First-principles data

Crystal, System, Functional, Shortest bond from adsorbate O to surface Ru [Å], C-C bond length within the adsorbate [Å], C-O bond length within the adsorbate [Å]
CH₃CH(CH₃)OH adsorbed on CO-precovered Ru(0001) with 9.8 CO per nm², 1.02 nm² of surface per periodic cell, rev-vdW-DF2, 2.24, 1.52, 1.50